r²SCAN + one-dimensional multiphonon theory with HSE06 coupling gives nitrogen at the oxygen position in cubic In$_2$O$_3$ (net spin 1 μB at charge 0 and 0 μB at charge -1) (remark: the host also self-traps holes; from an extrapolated curve; other routes probably dominate; such values missed their lab check badly, and real capture can be far faster) a direct multiphonon capture cross-section at 300 K (hole capture at charge -1) of 3.9e-15 cm².

r²SCAN + one-dimensional multiphonon theory with HSE06 coupling gives interstitial oxygen in beta-Ga$_2$O$_3$ (net spin 1 μB at charge +1 and 0 μB at charge 0) (remark: the host also self-traps holes; from an extrapolated curve; such values missed their lab check badly, and real capture can be far faster) a direct multiphonon capture cross-section at 300 K (hole capture at charge 0) of 1.5e-16 cm².

DD-r²SCAN + one-dimensional multiphonon theory with HSE06 coupling gives Sn on Ga's site next to a vacancy of In in InGaZnO4 (P2/m) (with its cations ordered, on the In site with 6 O neighbours at a mean 2.19 Å, net spin 2 μB at charge 0 and 1 μB at charge -1) (remark: one charge is never the lowest (negative U); the same atoms are lower as another defect; from an extrapolated curve; near or past the s-wave limit, so it only shows fast capture; such values missed their lab check badly, and real capture can be far faster) a direct multiphonon capture cross-section at 300 K (hole capture at charge -1) of 1.6e-14 cm².

HSE06 + one-dimensional multiphonon theory gives manganese at the silicon position in 3C-SiC (net spin 3 μB at charge 0 and 4 μB at charge -1) (remark: the carrier changes its orbital on the way; from an extrapolated curve; other routes probably dominate; such values missed their lab check badly, and real capture can be far faster) a direct multiphonon capture cross-section at 300 K (hole capture at charge -1) of 6.4e-21 cm², a direct multiphonon capture cross-section at 150 K (hole capture at charge -1) of 6.3e-21 cm², a direct multiphonon capture cross-section at 450 K (hole capture at charge -1) of 1.4e-20 cm², a direct multiphonon capture coefficient at 300 K (hole capture at charge -1) of 5.7e-14 cm³/s and an activation energy of the capture cross-section near 300 K (hole capture at charge -1) of 0.03 eV.